How well do first-principles methods describe YAl2 (Fd-3m)?

Band gap. Measurements give 0 eV (a metal, no gap). Calculations give 0.00 eV with LAK, 0.00 eV with PW91, 0.00 eV with DFT (PBE), 0.00 eV with SCAN, 0.00 eV with DFT (r2SCAN), 0.00 eV with AM05, 0.00 eV with revPBE, 0.00 eV with DFT (PBEsol), 0.00 eV with DFT-LDA, 0.00 eV with MS2, 0.00 eV with MS1, 0.00 eV with hybrid DFT (HSE06), 0.00 eV with PBE+U and 0.00 eV with WC.

C11. Measurements give 171 GPa. Calculations give 190 GPa with DFT-LDA, 186 GPa with revTPSS, 187 GPa with MS2, 187 GPa with hybrid DFT (HSE06), 156 GPa with PET-OMAD-S (machine-learned potential), 196 GPa with r2SCAN+D3, 193 GPa with PBE0, 202 GPa with r2SCAN0, 150.3 GPa with MACE-MPA-0 (machine-learned potential), 195 GPa with LAK, 182.2 GPa with DFT (PBEsol), 172.4 GPa with DFT (PBE), 149 GPa with BLYP and 189.4 GPa with DFT (r2SCAN).